DFT results

Calculations on silica (100) (I4̄2d)/CaPtO₃ (010) with r2SCAN+rVV10 yield a work of separation of 1.71 J/m² and an interface dipole of -0.06 eV.

Calculations on Rb3Pu3VS8 [R-3m] with hybrid DFT (HSE06) yield a theoretical band gap of 0.4 eV.